r2SCAN molecular dynamics predicts that the recoil ejection of GeF from the surface of bare buckled-dimer Ge(100)-p(2×2) + F (4.7 nm⁻²) (whole GeF group kicked along the outward surface normal, 3 Ge–Ge bonds to the surface, group's Ge atom 1.64 Å below the topmost atom, 1.28 nm² cell, 0 K) (remark: not checked against measurements) has an outward kinetic energy left to the GeF once it has escaped (estimated after a recoil of 6.046 eV) of 0.06 eV, an outward kinetic energy left to the GeF once it has escaped (estimated after a recoil of 6.379 eV) of 0.44 eV and an outward kinetic energy left to the GeF once it has escaped (estimated after a recoil of 6.942 eV) of 0.96 eV.